1. methylated amorphous SiO2 with 2.8 Si-CH3/nm² and 1.4 OH/nm² (model of SiOCH), reaction OH* + BuNH2 → C4H10N* + H2O (BuNH2 = butylamine), lateral cell area: 1.45 nm²: HSE06-D3(BJ)//r2SCAN+rVV10 (remark: r2SCAN+rVV10 missed its lab check on barriers; one patch of a glass that a learned potential made; the slab may have a lower form) activation barrier (from the adsorbed state) 1.61 eV, transition-state energy (relative to the separated reactants) 0.49 eV
2. Si(100)-(2×1), with one Cl on each dimer atom, etch step (*Si)GeCl3 → *SiCl + GeCl2(g) (GeCl2 leaving; once the site has reacted with 2 Cl2; Ge in place of the reacting Si atom), 1.18 nm² cell: HSE06-D3(BJ)//r2SCAN+rVV10 (remark: r2SCAN+rVV10 missed its lab check on barriers; includes the strain of a crowded layer) activation barrier (from an intermediate) 0.22 eV, reverse barrier (from the adsorbed products) 0.88 eV, overall barrier (largest rise from any state to a later one, desorption included) 0.48 eV